First-principles data

pristine Mo(110), reaction Ru(EtCp)2 → Ru(EtCp)* + EtCp* (Ru(EtCp)2 = bis(ethylcyclopentadienyl)ruthenium) at a full inhibitor layer of pyridine (bound by pyridine → C5H4N* + ½ H2; 4.6 per nm²), 1.54 nm² surface unit cell
functional: rev-vdW-DF2//r2SCAN+rVV10
remark: not checked against measurements; from a constrained structure, not a true saddle
transition-state level, with the zero of energy at the separated reactants: 6.28 eV
activation barrier relative to the adsorbed state: 6.94 eV
transition-state destabilization by the inhibitor (positive if raised), inhibited minus uninhibited surface at their respective best sites: 8.44 eV

a-SiO2 with an OH site density of 4.1 sites/nm², reaction O-H* + Ru(tmm)(CO)3 → O-Ru(CO)3(tmm·H)* (Ru(tmm)(CO)3 = tricarbonyl(trimethylenemethane)ruthenium) at a full inhibitor layer of butyl(dimethylamino)dimethylsilane (bound by SiMe2(nBu)(NMe2) + H* → SiC6H15* + C2H7N; 2.1 per nm²), less one molecule per cell,, 1.45 nm² surface unit cell
functional: HSE06-D3(BJ)//r2SCAN+rVV10
remark: not checked against measurements; from a constrained structure, not a true saddle; one patch of a glass that a learned potential made; the slab has a lower form
transition-state level, with the zero of energy at the separated reactants: 0.71 eV
activation barrier relative to the adsorbed state: 1.44 eV
transition-state destabilization by the inhibitor (positive if raised), inhibited minus uninhibited surface at their respective best sites: 0.59 eV

a-Si3N4 slab terminated by NH2 (4.3 nm⁻²) and NH (4.3 nm⁻²), reaction N-H* + Ru(EtCp)(NC4H4) → N-Ru(EtCp)* + pyrrole (Ru(EtCp)(NC4H4) = (ethylcyclopentadienyl)(pyrrolyl)ruthenium) at a full inhibitor layer of acetylacetone (enol) (bound by Hacac + NH2* → C5H7O2* + NH3; 3.4 per nm²), 1.16 nm² surface unit cell
functional: HSE06-D3(BJ)//r2SCAN+rVV10
remark: not checked against measurements; from a constrained structure, not a true saddle; its edge-sharing tetrahedra may be unusually reactive; one patch of a glass that a learned potential made; the slab has a lower form
transition-state level, with the zero of energy at the separated reactants: 5.30 eV
activation barrier relative to the adsorbed state: 6.04 eV
transition-state destabilization by the inhibitor (positive if raised), inhibited minus uninhibited surface at their respective best sites: 5.05 eV

amorphous TiO2 with 4.1 OH per nm², reaction [C6H5N]H* + Ti(NMe2)4 → [C6H5N]Ti(NMe2)3* + HNMe2 (Ti(NMe2)4 = tetrakis(dimethylamido)titanium) at a full inhibitor layer of aniline (bound by aniline + OH* → C6H6N* + H2O; 2.7 per nm²), 1.46 nm² cell
functional: r2SCAN+rVV10
remark: not checked against measurements; one patch of a glass that a learned potential made
transition-state level, with the zero of energy at the separated reactants: -0.10 eV
activation barrier relative to the adsorbed state: 1.03 eV
reaction energy with the products still adsorbed, referenced to the separated reactants: -1.46 eV
ΔE, separated reactants → separated products: -0.93 eV